orthorhombic Cs3Au2F (Cmcm, No. 63)
functional: r²SCAN + SOC
valence spin splitting: 0.00 meV
valence spin splitting coefficient α: 0.00 eV Å
conduction spin splitting: 0.00 meV
conduction spin splitting coefficient α: 0.00 eV Å

orthorhombic Sr3B2N4 (Immm, No. 71)
functional: r²SCAN + SOC
valence spin splitting: 0.00 meV
valence spin splitting coefficient α: 0.00 eV Å
conduction spin splitting: 0.00 meV
conduction spin splitting coefficient α: 0.00 eV Å

hexagonal Ca3(BO3)As (P63/mmc, No. 194)
functional: r²SCAN + SOC
valence spin splitting: 0.00 meV
valence spin splitting coefficient α: 0.00 eV Å
conduction spin splitting: 0.00 meV
conduction spin splitting coefficient α: 0.00 eV Å

rhombohedral Ag3Sc3ZrSe8 (R-3m, No. 166)
functional: r²SCAN + SOC
valence spin splitting: 0.00 meV
valence spin splitting coefficient α: 0.00 eV Å
conduction spin splitting: 0.00 meV
conduction spin splitting coefficient α: 0.00 eV Å

triclinic C10H12ClN3O (P-1, No. 2)
functional: r²SCAN + SOC
valence spin splitting: 0.00 meV
valence spin splitting coefficient α: 0.00 eV Å
conduction spin splitting: 0.00 meV
conduction spin splitting coefficient α: 0.00 eV Å

trigonal K2SnAs2S6 (P-3, No. 147)
functional: r²SCAN + SOC
valence spin splitting: 0.00 meV
valence spin splitting coefficient α: 0.00 eV Å
conduction spin splitting: 0.00 meV
conduction spin splitting coefficient α: 0.00 eV Å

Ba2CaSnS4 (P2/m)
functional: r²SCAN + SOC
valence spin splitting: 0.00 meV
valence spin splitting coefficient α: 0.00 eV Å
conduction spin splitting: 0.00 meV
conduction spin splitting coefficient α: 0.00 eV Å

MgB4O5(OH)4·7H2O (P-1)
functional: r²SCAN + SOC
valence spin splitting: 0.00 meV
valence spin splitting coefficient α: 0.00 eV Å
conduction spin splitting: 0.00 meV
conduction spin splitting coefficient α: 0.00 eV Å

KZn2TlSb2 (P-3m1)
functional: r²SCAN + SOC
valence spin splitting: 0.00 meV
valence spin splitting coefficient α: 0.00 eV Å
conduction spin splitting: 0.00 meV
conduction spin splitting coefficient α: 0.00 eV Å

triclinic C14H14N4O6 (P-1, No. 2)
functional: r²SCAN + SOC
valence spin splitting: 0.00 meV
valence spin splitting coefficient α: 0.00 eV Å
conduction spin splitting: 0.00 meV
conduction spin splitting coefficient α: 0.00 eV Å

tetragonal CsRb2CuO2 (I4/mmm, No. 139)
functional: r²SCAN + SOC
valence spin splitting: 0.00 meV
valence spin splitting coefficient α: 0.00 eV Å
conduction spin splitting: 0.00 meV
conduction spin splitting coefficient α: 0.00 eV Å

monoclinic Na2Ga2Te3Se (C2, No. 5)
functional: r²SCAN + SOC
valence spin splitting: 21 meV
valence spin splitting coefficient α: 0.30 eV Å
conduction spin splitting: 0.00 meV
conduction spin splitting coefficient α: 0.19 eV Å

BaCeAg2Br8 (P-1)
functional: r²SCAN + SOC
valence spin splitting: 0.00 meV
valence spin splitting coefficient α: 0.00 eV Å
conduction spin splitting: 0.00 meV
conduction spin splitting coefficient α: 0.00 eV Å

YScO3 (Ibca)
functional: r²SCAN + SOC
valence spin splitting: 0.00 meV
valence spin splitting coefficient α: 0.00 eV Å
conduction spin splitting: 0.00 meV
conduction spin splitting coefficient α: 0.00 eV Å

trigonal Cs3CaSn2Br9 (P-3m1, No. 164)
functional: r²SCAN + SOC
valence spin splitting: 0.00 meV
valence spin splitting coefficient α: 0.00 eV Å
conduction spin splitting: 0.00 meV
conduction spin splitting coefficient α: 0.00 eV Å

triclinic K6Pb2O5 (P-1, No. 2)
functional: r²SCAN + SOC
valence spin splitting: 0.00 meV
valence spin splitting coefficient α: 0.00 eV Å
conduction spin splitting: 0.00 meV
conduction spin splitting coefficient α: 0.00 eV Å

monoclinic FrCaPS4 (P21/m, No. 11)
functional: r²SCAN + SOC
valence spin splitting: 0.00 meV
valence spin splitting coefficient α: 0.00 eV Å
conduction spin splitting: 0.00 meV
conduction spin splitting coefficient α: 0.00 eV Å

rhombohedral La2SiCl2 (R-3m, No. 166)
functional: r²SCAN + SOC
valence spin splitting: 0.00 meV
valence spin splitting coefficient α: 0.00 eV Å
conduction spin splitting: 0.00 meV
conduction spin splitting coefficient α: 0.00 eV Å

monoclinic C8H7NO2S (P21/c, No. 14)
functional: r²SCAN + SOC
valence spin splitting: 0.00 meV
valence spin splitting coefficient α: 0.00 eV Å
conduction spin splitting: 0.00 meV
conduction spin splitting coefficient α: 0.00 eV Å

TlLaI (R-3m)
functional: r²SCAN + SOC
valence spin splitting: 0.00 meV
valence spin splitting coefficient α: 0.00 eV Å
conduction spin splitting: 0.00 meV
conduction spin splitting coefficient α: 0.00 eV Å

NaBr11 (P-1)
functional: r²SCAN + SOC
valence spin splitting: 0.00 meV
valence spin splitting coefficient α: 0.00 eV Å
conduction spin splitting: 0.00 meV
conduction spin splitting coefficient α: 0.00 eV Å

rhombohedral K3Ag3As2 (R-3m, No. 166)
functional: r²SCAN + SOC
valence spin splitting: 0.00 meV
valence spin splitting coefficient α: 0.00 eV Å
conduction spin splitting: 0.00 meV
conduction spin splitting coefficient α: 0.00 eV Å

monoclinic C6H5NO4S (P21/c, No. 14)
functional: r²SCAN + SOC
valence spin splitting: 0.00 meV
valence spin splitting coefficient α: 0.00 eV Å
conduction spin splitting: 0.00 meV
conduction spin splitting coefficient α: 0.00 eV Å

cubic NaBaBiZrO6 (F-43m, No. 216)
functional: r²SCAN + SOC
valence spin splitting: 0.00 meV
conduction spin splitting: 0.00 meV